{"compound": "Si: the Si(001) surface with 1 Br, 1 Cl and 2 H added, structure d29f7f", "method": "PBEsol", "total energy change from the initial state [eV]": -1.59}
{"compound": "HfO2: monoclinic HfO2 with 1 F, 3 O and 1 Si added, and 1 Hf removed, in charge state −1, structure 069426", "method": "PBEsol", "total energy change from the initial state [eV]": 0.14}